- Cu at an Zr site in a-ZrB2, averaged over sites: RPBE on r2SCAN geometries (remark: not checked against measurements; a learned potential made the glass; some hops differ from the host atom's; some hops end in hardly any well; sites were chosen for an easy hop of the host's atom) activation energy of the vacancy hop relative to Zr's own (barrier difference less binding) -0.92 eV